Simulation summary

## V₂Pd (P4/nmm, tetragonal)
PET-OMat-S (machine-learned potential) results
C44: 47.99 GPa
isotropic Poisson ratio (VRH): 0.382
v_L (polycrystal): 5.332 km s⁻¹
transverse sound velocity v_t of the polycrystalline aggregate: 2.333 km s⁻¹
Debye temperature from elastic constants: 324.7 K

## Cs₂KI₃ (P3̄m1, trigonal)
PET-OMat-S (machine-learned potential) results
C44: 6.78 GPa
isotropic Poisson ratio (VRH): 0.288
v_L (polycrystal): 2.065 km s⁻¹
transverse sound velocity v_t of the polycrystalline aggregate: 1.128 km s⁻¹
Debye temperature from elastic constants: 98.08 K

## stannite Cu₂CdGeS₄
MACE-MPA-0 (machine-learned potential) results
C44: 33.27 GPa
maximum zone-centre phonon frequency ω_max of the modelled cell: 333.1 cm-1
isotropic Poisson ratio (VRH): 0.330
v_L (polycrystal): 4.657 km s⁻¹
transverse sound velocity v_t of the polycrystalline aggregate: 2.344 km s⁻¹
Debye temperature from elastic constants: 286.7 K

## Sr₂RuGa₃ (P6₃/mmc, hexagonal)
PET-OMAD-S (machine-learned potential) results
C44: 42.79 GPa
isotropic Poisson ratio (VRH): 0.257
v_L (polycrystal): 3.781 km s⁻¹
transverse sound velocity v_t of the polycrystalline aggregate: 2.163 km s⁻¹
Debye temperature from elastic constants: 259.6 K

## SrAuZn2Ge (Fmm2)
MACE-MPA-0 (machine-learned potential) results
C44: 31.37 GPa
isotropic Poisson ratio (VRH): 0.326
v_L (polycrystal): 3.541 km s⁻¹
transverse sound velocity v_t of the polycrystalline aggregate: 1.800 km s⁻¹
Debye temperature from elastic constants: 216.9 K

## Rb₂KNb₃O₉ (P3m1, trigonal)
DFT (r2SCAN) results
C44: 26.51 GPa
isotropic Poisson ratio (VRH): 0.364
v_L (polycrystal): 5.320 km s⁻¹
transverse sound velocity v_t of the polycrystalline aggregate: 2.462 km s⁻¹
Debye temperature from elastic constants: 347.0 K

## CsNa₂TaS₄ (I4̄2m, tetragonal)
DFT-PBEsol results
C44: 6.01 GPa
isotropic Poisson ratio (VRH): 0.337
v_L (polycrystal): 3.072 km s⁻¹
transverse sound velocity v_t of the polycrystalline aggregate: 1.523 km s⁻¹
Debye temperature from elastic constants: 166.2 K

## zircon-type ScVO₄
PET-MAD-S 1.6 (machine-learned potential) results
C44: 34.19 GPa
isotropic Poisson ratio (VRH): 0.349
v_L (polycrystal): 7.704 km s⁻¹
transverse sound velocity v_t of the polycrystalline aggregate: 3.710 km s⁻¹
Debye temperature from elastic constants: 546.0 K

## Y₂GeCl₂ (R3̄m, rhombohedral)
rVV10 results
C44: 12.07 GPa
isotropic Poisson ratio (VRH): 0.262

## wurtzite InAs
GFN1-xTB (tight binding) results
C44: 11.06 GPa
isotropic Poisson ratio (VRH): 0.382
v_L (polycrystal): 3.568 km s⁻¹
transverse sound velocity v_t of the polycrystalline aggregate: 1.559 km s⁻¹
Debye temperature from elastic constants: 172.4 K
experiment: InAs (F-43m): Poisson's ratio = 0.3, longitudinal speed of sound = 4.2 km/s, transverse speed of sound = 2.35 km/s; InAs (zincblende, F-43m): Debye temperature = 251 K (0 K, from elastic constants)

## Zr₃Ta₃NiGe₂ (P6̄2m, hexagonal)
PET-OMat-S (machine-learned potential) results
C44: 73.52 GPa
maximum zone-centre phonon frequency ω_max of the modelled cell: 256.0 cm-1
mixing enthalpy with respect to P6̄2m Zr₆NiGe₂ and P6̄2m Ta₆NiGe₂: 106.4 meV atom⁻¹
isotropic Poisson ratio (VRH): 0.299
v_L (polycrystal): 4.894 km s⁻¹
transverse sound velocity v_t of the polycrystalline aggregate: 2.618 km s⁻¹

## HgZn2S3 (P3m1)
Stillinger-Weber (force field) results
C44: 22.06 GPa
isotropic Poisson ratio (VRH): 0.357
v_L (polycrystal): 4.705 km s⁻¹
transverse sound velocity v_t of the polycrystalline aggregate: 2.216 km s⁻¹
Debye temperature from elastic constants: 267.2 K

## Co₇PdNi₂ (P3m1, trigonal)
SevenNet-0 (machine-learned potential) results
C44: 55.02 GPa
isotropic Poisson ratio (VRH): 0.334

## CaNi₂SiAs (I4mm, tetragonal)
PET-OMat-S (machine-learned potential) results
C44: 59.06 GPa
isotropic Poisson ratio (VRH): 0.279
v_L (polycrystal): 5.508 km s⁻¹
transverse sound velocity v_t of the polycrystalline aggregate: 3.047 km s⁻¹
Debye temperature from elastic constants: 402.2 K

## GaN (P-6m2)
rev-vdW-DF2 results
C44: 15.24 GPa
isotropic Poisson ratio (VRH): 0.289
experiment: GaN (P63mc): Poisson's ratio = 0.18 (single crystal, 298 K)

## MnRh₂Al₃ (P4/mmm, tetragonal)
DFT (r2SCAN) results
remark: doubtful
C44: 125.3 GPa
isotropic Poisson ratio (VRH): 0.235
v_L (polycrystal): 6.341 km s⁻¹
transverse sound velocity v_t of the polycrystalline aggregate: 3.730 km s⁻¹
Debye temperature from elastic constants: 518.7 K